We ran PBEsol + Boltzmann transport with a constant relaxation time on MoSi2-type CuHf2 (DFT-r2SCAN optimised crystal structure) (remark: the same calculation in r2SCAN missed its lab check on Hall coefficients for a constant mean free path; a component's sign depends on the scattering that is assumed) and found that its ordinary Hall coefficient for B ∥ a and ω_cτ ≪ 1 at 295 K (R_H < 0 for electrons) is 0.402 ×10⁻¹⁰ m³/C, its ordinary weak-field Hall coefficient at 295 K with the field along the c axis (negative for electron-like carriers) is -0.182 ×10⁻¹⁰ m³/C and its ordinary Hall coefficient R_0 in the weak-field limit at 295 K, averaged over directions (negative for electron-like carriers) is 0.207 ×10⁻¹⁰ m³/C.